Bi1 Br1 Ca4 Te2 [I4/mmm]
functional: r2SCAN+D3(BJ)-ATM+SOC
theoretical smallest direct gap: 1.131 eV

Fr5HF4 [I4/m], (001) surface, 9.2 Å film
functional: PBEsol
theoretical smallest direct gap: 2.504 eV

As2 In1 Rb1 Zn1 [C2/m]
functional: HSE06
theoretical smallest direct gap: 1.034 eV

Au1 Ca1 Ge1 Y1 [F-43m], (110) slab, 5.0 Å film
functional: HSE06
theoretical smallest direct gap: 0.816 eV

Cd2 Cs1 P2 Rb1 [P-3m1], (11-20) slab, 6.6 Å film
functional: HISS
theoretical smallest direct gap: 1.532 eV

Br2 Cl4 Cs2 Te1 [I4/mmm], (100) slab, 11.3 Å film
functional: HISS
theoretical smallest direct gap: 3.603 eV

LaTeO4F [C2/m], (110) surface, 11.8 Å film
functional: HISS
theoretical smallest direct gap: 6.167 eV

Cr1 Si2 [Fddd]
functional: HSE12s
theoretical smallest direct gap: 1.039 eV
harmonic average of the effective mass of holes over crystal directions: 1.228 m0
observed: Cr1 Si2 (C40, P6222): hole mass = 5 m_e (density-of-states, approximate); Cr1 Si2 (P6222): smallest direct gap = 0.67 eV (optical absorption)

Pd1 S4 Sn1 [P2/m]
functional: HSE06+D3
theoretical smallest direct gap: 1.612 eV

ordered ZnS0.75Te0.25 [R3m], (11-20) slab, 5.9 Å film
functional: HSE06
theoretical smallest direct gap: 2.980 eV

Li4BaBi2 [R-3m]
functional: SCAN+rVV10
theoretical smallest direct gap: 0.948 eV

ordered Cd0.5Hg0.5S [P3m1], (11-20) slab, 6.2 Å film
functional: HSE06
theoretical smallest direct gap: 2.591 eV

Be1 Hg1 Te5 Zn3 [Imm2], (100) slab, 8.5 Å film
functional: r2SCAN
theoretical smallest direct gap: 1.552 eV

Rh1 S1 Sb1 [P213], (001) slab, 6.0 Å film
functional: sX-LDA
theoretical smallest direct gap: 0.736 eV

Sc2CF2 [P-3m1], sheet, 1 layer
functional: vdW-DF3-opt1
theoretical smallest direct gap: 1.391 eV

ordered Hg0.25Zn0.75Te [Cm], (010) slab, 8.7 Å film
functional: HSE06
theoretical smallest direct gap: 2.169 eV